DFT results

We ran optB88-vdW on Ir$_2$PtSi$_4$Ti in #6 (uniaxial strain ∥ [010]: -2%) and found that its DOS within ~0.2 eV of E$_F$ is 0.472 states/eV per atom. When Mo$_2$W in #164 is calculated with DFT-PBE, the DOS within ~0.2 eV of E$_F$ is 0.568 states/eV per atom and the average v$_F$ is 7.348 10⁵ m/s. We ran PBE+D3 on Sb2S2Te in I4/mmm (remark: doubtful) and found that its DOS within ~0.2 eV of E$_F$ is 0.129 states/eV per atom. We ran DFT-PBEsol on As$_2$Se$_3$V$_3$ in #189 (shear strain of +1.5% between the [0001] and [1$\bar{1}$00] directions) (remark: not the ground state) and found that its DOS within ~0.2 eV of E$_F$ is 0.781 states/eV per atom, its spin polarization P close to the Fermi level is 38.27 %, its maximum atom-resolved spin moment is 0.927 Bohr magnetons, its strain energy per atom is 0.218 meV per atom and its shearing stress (τ) is 0.286 GPa. We ran revPBE on B2 ruthenium aluminide and found that its DOS within ~0.2 eV of E$_F$ is 0.836 states/eV per atom and its average v$_F$ is 5.302 10⁵ m/s. When Co$_2$Ta in #227 (-1% (111) biaxial strain) is calculated with DFT-PBEsol, the DOS within ~0.2 eV of E$_F$ is 1.347 states/eV per atom, the spin polarization P close to the Fermi level is -18.20 %, the maximum atom-resolved spin moment is 0.343 Bohr magnetons and the strain energy per atom is 4.850 meV per atom. When InO$_2$Ta in #187 is calculated with PW91, the DOS within ~0.2 eV of E$_F$ is 0.345 states/eV per atom, the Hill-averaged shear modulus G$_H$ is 54.46 GPa, the Young's modulus E in the Hill approximation is 139.1 GPa, the elastic constant C$_{11}$ is 277.1 GPa, the elastic constant C$_{12}$ is 115.6 GPa and the elastic constant C$_{13}$ is -4.40 GPa. When AuCuO$_2$ in #166 is calculated with PBEsol+SOC, the DOS within ~0.2 eV of E$_F$ is 0.509 states/eV per atom and the average v$_F$ is 2.967 10⁵ m/s. We ran DFT-r2SCAN on a sheet of titanium ditelluride (remark: doubtful) and found that its DOS within ~0.2 eV of E$_F$ is 0.372 states/eV per atom. We ran optB88-vdW on TaP in P-6m2 and found that its DOS within ~0.2 eV of E$_F$ is 0.158 states/eV per atom, its average v$_F$ is 3.546 10⁵ m/s, its Hill-averaged shear modulus G$_H$ is 124.6 GPa, its Young's modulus E in the Hill approximation is 308.9 GPa, its elastic constant C$_{11}$ is 288.8 GPa and its elastic constant C$_{12}$ is 115.6 GPa. We ran DFT-r2SCAN on Mn2NH in R-3m (on the lattice of Mn2NF) and found that its DOS within ~0.2 eV of E$_F$ is 0.613 states/eV per atom, its average v$_F$ is 2.395 10⁵ m/s, its spin polarization P close to the Fermi level is -6.84 % and its maximum atom-resolved spin moment is 3.967 Bohr magnetons. We ran DFT-PBE on Ga$_4$NbSc in #22 and found that its DOS within ~0.2 eV of E$_F$ is 0.708 states/eV per atom. When BiIMo in #187 is calculated with rev-vdW-DF2, the DOS within ~0.2 eV of E$_F$ is 1.187 states/eV per atom. We ran LAK on CuMo$_3$ in #166 and found that its DOS within ~0.2 eV of E$_F$ is 0.769 states/eV per atom. We ran r2SCAN+D4 on CsNSe in Amm2 and found that its DOS within ~0.2 eV of E$_F$ is 0.858 states/eV per atom and its average v$_F$ is 3.263 10⁵ m/s. We ran DFT-PBEsol on NaLiV2Se4 in P2/m (+0.75% uniaxial strain along [001]) and found that its DOS within ~0.2 eV of E$_F$ is 0.996 states/eV per atom, its spin polarization P close to the Fermi level is 99.45 %, its maximum atom-resolved spin moment is 1.854 Bohr magnetons, its strain energy per atom is 0.190 meV per atom and its axial stress under uniaxial loading (tensile positive) is 0.500 GPa. When ZrPd4AuZn2 in R-3m (at 2.5 GPa) is calculated with DFT-PBE, the DOS within ~0.2 eV of E$_F$ is 0.553 states/eV per atom. We ran DFT-PBE on CdGe$_2$SnTe$_5$ in #156 and found that its DOS within ~0.2 eV of E$_F$ is 0.589 states/eV per atom. We ran DFT-r2SCAN on AlInPSb in #156 (-2.4% (10$\bar{1}$0) biaxial strain) and found that its DOS within ~0.2 eV of E$_F$ is 0.032 states/eV per atom, its strain energy per atom is 12.19 meV per atom and its mean in-plane stress (negative in compression) is -3.033 GPa. When CN$_3$Nb$_4$ in #166 (shear strain of +4.5% between the [0001] and [1$\bar{1}$00] directions) is calculated with DFT-PBE, the DOS within ~0.2 eV of E$_F$ is 0.426 states/eV per atom. When AuSeTl in #123 (P = 15 GPa) is calculated with DFT (LDA), the DOS within ~0.2 eV of E$_F$ is 0.385 states/eV per atom. We ran DFT-PBE on C$_2$SiTa in #156 and found that its DOS within ~0.2 eV of E$_F$ is 0.487 states/eV per atom and its average v$_F$ is 3.309 10⁵ m/s. We ran MS2 on Ca$_3$Pb in #221 (+1% (110) biaxial strain) (remark: doubtful: the average over energy may be far from the value at the Fermi level itself, and can even change the other way) and found that its DOS within ~0.2 eV of E$_F$ is 0.371 states/eV per atom and its average v$_F$ is 1.530 10⁵ m/s. When Pd$_3$Sb$_2$Sn$_2$ in #8 is calculated with DFT-PBEsol, the DOS within ~0.2 eV of E$_F$ is 0.361 states/eV per atom.